sinhalite (MgAlBO4) by NEVPT2 -> Ni²⁺ ³A_2 → ³T_2 transition energy 0.979 eV, Ni²⁺ ³A_2 → ³T_1(F) transition energy 1.67 eV, Ni²⁺ ³T_1(P) band position 3.29 eV